Computed values

## silver zinc gallium sulfide (AgZn2GaS4) [I-42m], mobile holes (h⁺)
HSE06 + SOC results
Seebeck coefficient S at T = 600 K and doping concentration 1e+18 cm⁻³: 722 uV/K
Seebeck coefficient S at T = 600 K and doping concentration 1e+19 cm⁻³: 524 uV/K
Seebeck coefficient S at T = 600 K and doping concentration 1e+20 cm⁻³: 329 uV/K
Seebeck coefficient S at T = 600 K and doping concentration 1e+21 cm⁻³: 153 uV/K

## copper cadmium gallium telluride (CuCd2GaTe4) [I-42m], T = 300 K
r2SCAN+rVV10 results
phononic part of the thermal conductivity: 4.3 W/m-K
monoisotopic lattice thermal conductivity: 4.3 W/m-K
κL at 100 nm grain size: 2.3 W/m-K
lattice heat diffusivity: 3.3 mm²/s
isochoric volumetric heat capacity: 1.31 MJ/(m³ K)
heat-capacity-weighted anharmonic linewidth (% of frequency): 1.8